First-principles data

WCaO₄ (010) surface [P2/c, No. 13], 11.5 Å film | hybrid DFT (HSE06) | mean distance to the closest neighbouring atom: 1.877 angstrom | film thickness measured between the outermost atomic centers: 10.24 angstrom | closest atom–atom distance: 1.751 angstrom
AlCuPt, (110) slab, about 8 Å thick, with Co for the outermost Cu | DFT-PBEsol | mean distance to the closest neighbouring atom: 2.429 angstrom | vertical distance between the top and bottom atoms: 6.145 angstrom | nearest-neighbor distance between a substituted site and the rest of the film: 2.375 angstrom
TiSe₂ (001) surface [Fd3̄m, No. 227], 5.0 Å film | DFT (r2SCAN) | mean distance to the closest neighbouring atom: 2.420 angstrom | film thickness measured between the outermost atomic centers: 2.929 angstrom | closest atom–atom distance: 2.419 angstrom
Sc₂SbBi (010) surface [Pbcm, No. 57], 7.2 Å film | DFT (r2SCAN) | mean distance to the closest neighbouring atom: 2.912 angstrom | film thickness measured between the outermost atomic centers: 5.936 angstrom | closest atom–atom distance: 2.883 angstrom